DFT results

r²SCAN+rVV10 run on bare W(110), SiH3(NSi2H6) adsorbed on a full inhibitor layer of aniline (bound by aniline → C6H6N* + ½ H2; 2.0 per nm²), less one molecule per cell,, 1.48 nm² cell finished: d_min(Si_molecule–W_surface) = 2.53 Å, precursor Si height above the top non-hydrogen atom of the undisturbed layer = -0.3 Å, total Bader charge of the adsorbed molecule = -1.61 e